r2SCAN predicts that ScAu (Pm-3m) has a mass density of 10.37 g/cc, an E_hull (compound itself excluded from the hull) of -51 meV/atom, a cohesive energy Ec of 4.58 eV per atom and an electronic density of states at the Fermi level N(EF) of 0.59 per eV per atom.
r2SCAN gives Cu26Au (Fm-3m, #225) a mass density of 9.73 g/cc, an E_hull (compound itself excluded from the hull) of 9 meV/atom, a cohesive energy Ec of 3.87 eV per atom and an electronic density of states at the Fermi level N(EF) of 0.36 per eV per atom.
r²SCAN+rVV10 predicts that BaGaGeH (P3m1, #156) has a mass density of 5.57 g/cc, an E_hull (compound itself excluded from the hull) of -38 meV/atom and a cohesive energy Ec of 3.55 eV per atom.
r2SCAN gives Cu26Sb (Fm-3m, #225) a mass density of 9.19 g/cc, an E_hull (compound itself excluded from the hull) of 24 meV/atom, a cohesive energy Ec of 3.82 eV per atom and an electronic density of states at the Fermi level N(EF) of 0.28 per eV per atom.
r2SCAN gives Ca15CoS16 (I4/mmm, #139) a mass density of 2.69 g/cc, an E_hull (compound itself excluded from the hull) of 46 meV/atom and a cohesive energy Ec of 4.89 eV per atom.